Formula; Space group; Theory; Result
hexagonal CoCrN₂; P6₃mc; PET-OMat-S (machine-learned potential); "shear modulus (VRH average) 130.5 GPa; isotropic Young's modulus in the Voigt–Reuss–Hill (VRH) scheme 339.2 GPa; C11 485.6 GPa; C12 155.6 GPa; C13 137.8 GPa; C33 743.6 GPa"
LiCuGa2Se4; I-42m; PET-OMat-S (machine-learned potential); "shear modulus (VRH average) 23.43 GPa; isotropic Young's modulus in the Voigt–Reuss–Hill (VRH) scheme 60.54 GPa; C11 68.10 GPa; C12 41.06 GPa; C13 36.83 GPa; C33 70.51 GPa"
orthorhombic Y₂RuSi; Amm2; MACE-MPA-0 (machine-learned potential); "shear modulus (VRH average) 32.00 GPa; isotropic Young's modulus in the Voigt–Reuss–Hill (VRH) scheme 84.16 GPa; Poisson's ratio (Voigt–Reuss–Hill average) 0.315; longitudinal acoustic velocity (polycrystalline average) 4.528 km/s; speed of sound (shear waves, polycrystal) 2.353 km/s; θ_D from the mean sound velocity 279.6 K"
PbCd2SSe2; P3m1; MACE-MPA-0 (machine-learned potential); "shear modulus (VRH average) 20.32 GPa; isotropic Young's modulus in the Voigt–Reuss–Hill (VRH) scheme 54.03 GPa; C11 77.30 GPa; C12 41.56 GPa; C13 38.74 GPa; C33 82.75 GPa"
rhombohedral Cd₄SSe₂Te; R3m; Stillinger-Weber (force field); "shear modulus (VRH average) 28.38 GPa; isotropic Young's modulus in the Voigt–Reuss–Hill (VRH) scheme 71.79 GPa; C11 88.69 GPa; C12 31.55 GPa; C13 30.00 GPa; C33 97.88 GPa"
cubic Ba₂LaAuO₆; Fm3̄m; DFT-PBEsol; "shear modulus (VRH average) 53.59 GPa; isotropic Young's modulus in the Voigt–Reuss–Hill (VRH) scheme 141.7 GPa; C11 269.9 GPa; C12 63.80 GPa; C44 33.48 GPa"
triclinic Sn₃PbGe₄Si₄; P1; MACE-MPA-0 (machine-learned potential); "shear modulus (VRH average) 22.92 GPa; isotropic Young's modulus in the Voigt–Reuss–Hill (VRH) scheme 60.42 GPa; highest phonon frequency at q = 0 for the cell used in the calculation 346.5 cm⁻¹; alloy formation enthalpy from the C2/m parent compounds SnGeSi and PbGeSi 4.299 meV atom⁻¹; Poisson's ratio (Voigt–Reuss–Hill average) 0.318; longitudinal acoustic velocity (polycrystalline average) 4.086 km/s"
monoclinic PbMg₄Te₃Se₂; C2/m; PET-OMAD-S (machine-learned potential); "shear modulus (VRH average) 31.16 GPa; isotropic Young's modulus in the Voigt–Reuss–Hill (VRH) scheme 77.48 GPa; highest phonon frequency at q = 0 for the cell used in the calculation 239.4 cm⁻¹; Poisson's ratio (Voigt–Reuss–Hill average) 0.243; longitudinal acoustic velocity (polycrystalline average) 4.041 km/s; speed of sound (shear waves, polycrystal) 2.353 km/s"
trigonal Cd₂SnS₂Se; P3m1; optPBE-vdW; "shear modulus (VRH average) 26.05 GPa; isotropic Young's modulus in the Voigt–Reuss–Hill (VRH) scheme 68.35 GPa; C11 94.97 GPa; C12 43.98 GPa; C13 44.21 GPa; C33 90.14 GPa"
monoclinic Be₂Si₂P₃Bi; C2; PET-OMat-S (machine-learned potential); "shear modulus (VRH average) 54.73 GPa; isotropic Young's modulus in the Voigt–Reuss–Hill (VRH) scheme 132.3 GPa; Poisson's ratio (Voigt–Reuss–Hill average) 0.208; longitudinal acoustic velocity (polycrystalline average) 6.026 km/s; speed of sound (shear waves, polycrystal) 3.658 km/s; θ_D from the mean sound velocity 450.3 K"
tetragonal V₂MoPd; P4/mmm; PET-MAD-S 1.6 (machine-learned potential); "shear modulus (VRH average) 81.63 GPa; isotropic Young's modulus in the Voigt–Reuss–Hill (VRH) scheme 213.9 GPa; C11 276.0 GPa; C12 143.4 GPa; C13 141.6 GPa; C33 282.6 GPa"
trigonal CaLaCu₂As₂; P3̄m1; PET-OMat-S (machine-learned potential); "shear modulus (VRH average) 45.32 GPa; isotropic Young's modulus in the Voigt–Reuss–Hill (VRH) scheme 112.3 GPa; C11 154.9 GPa; C12 45.68 GPa; C13 40.94 GPa; C33 97.18 GPa"
orthorhombic Au₂O₃ (digold trioxide); Fdd2; DFT-PBEsol; "shear modulus (VRH average) 42.43 GPa; isotropic Young's modulus in the Voigt–Reuss–Hill (VRH) scheme 111.4 GPa; Poisson's ratio (Voigt–Reuss–Hill average) 0.312; longitudinal acoustic velocity (polycrystalline average) 3.728 km/s; speed of sound (shear waves, polycrystal) 1.947 km/s; θ_D from the mean sound velocity 275.0 K"
trigonal In₃PSb₂; P3m1; PET-MAD-S 1.6 (machine-learned potential); "shear modulus (VRH average) 22.11 GPa; isotropic Young's modulus in the Voigt–Reuss–Hill (VRH) scheme 57.54 GPa; C11 80.87 GPa; C12 31.82 GPa; C13 29.43 GPa; C33 91.71 GPa"
Ge2Sb2Se5; R3m; r2SCAN+rVV10; "shear modulus (VRH average) 17.54 GPa; isotropic Young's modulus in the Voigt–Reuss–Hill (VRH) scheme 45.05 GPa; C11 78.84 GPa; C12 31.38 GPa; C13 19.62 GPa; C33 38.95 GPa"
Ga5P3As2; Imm2; PET-MAD-S 1.6+D3(BJ) (machine-learned potential); "shear modulus (VRH average) 46.25 GPa; isotropic Young's modulus in the Voigt–Reuss–Hill (VRH) scheme 114.8 GPa; Poisson's ratio (Voigt–Reuss–Hill average) 0.241; Vickers hardness (empirical model) 6.983 GPa; longitudinal acoustic velocity (polycrystalline average) 5.372 km/s; speed of sound (shear waves, polycrystal) 3.136 km/s"
monoclinic Ga₄Se₅S; Cm; MACE-MPA-0+D3(BJ) (machine-learned potential); "shear modulus (VRH average) 14.43 GPa; isotropic Young's modulus in the Voigt–Reuss–Hill (VRH) scheme 38.27 GPa; highest phonon frequency at q = 0 for the cell used in the calculation 335.4 cm⁻¹; alloy formation enthalpy from the Cmc21 parent compounds Ga₂S₃ and Ga₂Se₃ 1.918 meV atom⁻¹; Poisson's ratio (Voigt–Reuss–Hill average) 0.326"
tetragonal SnBiO₂I; I4mm; rev-vdW-DF2; "shear modulus (VRH average) 25.02 GPa; isotropic Young's modulus in the Voigt–Reuss–Hill (VRH) scheme 62.14 GPa; C11 97.47 GPa; C12 56.23 GPa; C13 23.59 GPa"
tetragonal TaIrPtNi; I4̄m2; MACE-MPA-0 (machine-learned potential); "shear modulus (VRH average) 119.8 GPa; isotropic Young's modulus in the Voigt–Reuss–Hill (VRH) scheme 314.4 GPa; C11 395.5 GPa; C12 237.2 GPa; C13 215.9 GPa; C33 389.4 GPa"
Ta3Rh5; Amm2; DFT-PBEsol; "shear modulus (VRH average) 100.5 GPa; isotropic Young's modulus in the Voigt–Reuss–Hill (VRH) scheme 267.6 GPa; Poisson's ratio (Voigt–Reuss–Hill average) 0.331; longitudinal acoustic velocity (polycrystalline average) 5.198 km/s; speed of sound (shear waves, polycrystal) 2.611 km/s; θ_D from the mean sound velocity 354.4 K"
monoclinic InGa₃P₃Sb; Pm; BEEF-vdW; "shear modulus (VRH average) 35.51 GPa; isotropic Young's modulus in the Voigt–Reuss–Hill (VRH) scheme 88.43 GPa; Poisson's ratio (Voigt–Reuss–Hill average) 0.245; Vickers hardness (empirical model) 5.362 GPa; longitudinal acoustic velocity (polycrystalline average) 4.824 km/s; speed of sound (shear waves, polycrystal) 2.803 km/s"
LaPdGa3; I4mm; MACE-MPA-0 (machine-learned potential); "shear modulus (VRH average) 31.70 GPa; isotropic Young's modulus in the Voigt–Reuss–Hill (VRH) scheme 83.47 GPa; C11 108.5 GPa; C12 43.52 GPa; C13 66.25 GPa; C33 124.6 GPa"
tetragonal TaPt₂; I4/mmm; PET-MAD-S 1.6 (machine-learned potential); "shear modulus (VRH average) 55.81 GPa; isotropic Young's modulus in the Voigt–Reuss–Hill (VRH) scheme 154.8 GPa; C11 261.5 GPa; C12 251.1 GPa; C13 157.2 GPa; C33 399.9 GPa"
MgLa2SiO6; R-3; MACE-MPA-0 (machine-learned potential); "shear modulus (VRH average) 87.88 GPa; isotropic Young's modulus in the Voigt–Reuss–Hill (VRH) scheme 224.9 GPa; C11 283.2 GPa; C12 124.4 GPa; C13 96.73 GPa; C33 328.1 GPa"